r²SCAN gives triclinic ordered Rb0.5Na0.5VO3 (P-1, No. 2) a computed energy band gap of 3.5 eV.

DD-r2SCANH with spin-orbit coupling gives tetragonal cadmium oxyorthosilicate (Cd3SiO5) (P4/nmm, No. 129) a computed energy band gap of 3.5 eV.